DFT results

Within r²SCAN+rVV10 with HSE06 band edges, an I4/mmm TiAl3(001)/Cmc21 HfGeTe4(010) Schottky contact (remark: this method failed a lab check: a barrier's change between two metals on one substrate) is found to have an electron Schottky barrier of 0.258 eV and a hole Schottky barrier of 0.394 eV.
P6/mmm YSi2(11-20) on a P63/mmc Ru(0001) substrate was studied in r²SCAN+rVV10, where its work of separation per unit area equals 3.59 J/m^2, its closest atomic contact across the interface equals 2.37 Å and its contact potential equals -1.31 eV.
Within r²SCAN+rVV10, Fm-3m Al(111) on Pm-3m Sr3BiN(110) (remark: this method failed a lab check: work of separation) is found to have a work of separation per unit area of 0.712 J/m^2.
Within r²SCAN+rVV10, Fd-3m Ge(110) on a F-43m AgI(110) substrate is found to have a work of separation per unit area of 0.765 J/m^2, a closest atomic contact across the interface of 2.54 Å and an interface dipole barrier of -0.267 eV.
Fm-3m Ag(111) on a Cmc21 Ge2ON2(100) substrate was studied in r²SCAN+rVV10, where its closest atomic contact across the interface equals 2.20 Å and its interface dipole barrier equals -4.08 eV.
Pa-3 MgSe2(100) on Fm-3m NaBr(100) was studied in r²SCAN+rVV10, where its work of separation per unit area equals 0.213 J/m^2, its closest atomic contact across the interface equals 3.03 Å and its interface dipole barrier equals 0.995 eV.
Within r²SCAN+rVV10, P-6m2 NbN(10-10) on an Im-3m W(110) substrate, fit 2 is found to have a work of separation per unit area of 3.89 J/m^2, a closest atomic contact across the interface of 2.00 Å and a contact potential of 0.557 eV.
Amm2 KNbO3(010) on Fd-3m Ge(110) was studied in r²SCAN+rVV10 with HSE06 band edges, where its valence band offset ΔE_v (positive if lower in Ge) equals -3.64 eV and its conduction band offset ΔE_c (positive if lower in Ge) equals -1.02 eV.
an Im-3m W(100)/P4/mbm KAlF4(001) Schottky contact was studied in r²SCAN+rVV10 with HSE06 band edges (remark: this method failed a lab check: a barrier's change between two metals on one substrate), where its electron Schottky barrier equals 5.10 eV and its hole Schottky barrier equals 4.60 eV.
Within r²SCAN+rVV10, CoAl(110) on TaN-ended TaN(11−21) (ε-TaN structure) is found to have an interface separation energy of 3.25 J/m^2, a W_ad (capped at 2γ_metal) of 3.25 J/m^2, an equilibrium contact angle of 77.5 ° and an equilibrium interfacial distance d_0 of 2.02 Å.
the Co(0001)–A-type sesquioxide-structured La2O3(0001) interface was studied in r²SCAN+rVV10, where its equilibrium interfacial distance d_0 equals 1.80 Å.
Within r²SCAN+rVV10, P63/mmc Mg(0001) on a F-43m InP(111)B substrate (remark: this method failed a lab check: work of separation) is found to have a work of separation per unit area of 1.47 J/m^2.
Within r²SCAN+rVV10 with HSE06 band edges, a P-3m1 Nd2O2S(0001)/Fm-3m CeO2(111) stack (remark: 4f levels left out) is found to have a valence band offset ΔE_v (positive if lower in CeO2) of 0.898 eV and a conduction band offset ΔE_c (positive if lower in CeO2) of 1.31 eV.
Within r²SCAN+rVV10 with HSE06 band edges, a Fm-3m PbTe(100)/F-43m BAs(110) stack is found to have a valence band offset ΔE_v (positive if lower in BAs) of -0.324 eV and a conduction band offset ΔE_c (positive if lower in BAs) of -1.69 eV.
Within r²SCAN+rVV10 with HSE06 band edges, a P63/mmc BaAgSb(10-12)/P21/c Ba3P14(10-1) stack is found to have a valence band offset ΔE_v (positive if lower in Ba3P14) of 1.93 eV and a conduction band offset ΔE_c (positive if lower in Ba3P14) of -0.154 eV.
P-3m1 CaMg2As2(0001) on a P63/mmc Na3P(0001) substrate was studied in r²SCAN+rVV10, where its work of separation per unit area equals 0.672 J/m^2, its closest atomic contact across the interface equals 2.78 Å and its interface dipole barrier equals 1.36 eV.